With r²SCAN, we obtain for monoclinic IrNiCu3Al5 (Cm) (+3% shear strain between [100] and [010]) an average nearest-neighbour interatomic distance of 2.446 angstrom, a shortest Al–neighbor distance in the first coordination shell of 2.428 angstrom and a maximum distance from Al to its first-shell neighbors of 2.960 angstrom.